Calculated properties

DFT (PBEsol) predicts that TiCo2Al2 (I4mm) has a frequency of the lowest Γ-point optical mode (negative values denote imaginary frequencies) of 157.7 cm⁻¹.

PET-OMat-S (machine-learned potential) gives Mo2Ru5 (R-3m) a frequency of the lowest Γ-point optical mode (negative values denote imaginary frequencies) of 59.90 cm⁻¹.